Simulation summary

ordered Ge0.5Si0.5SSe (P1), P1 site ordering, fraction of unlike pairs = 67% by LDA -> volume 23.1 Å³ per atom
Ni2PCl (P-4m2), (001) plane strained biaxially by +1% by PBE -> lattice constant a 3.140 Å, lattice constant c 6.544 Å, density 4.730 g/cm³, mean distance to the nearest neighbour 2.218 Å, shortest distance from Cl to its first shell of neighbours 2.373 Å, longest distance from Cl to its first shell of neighbours 2.373 Å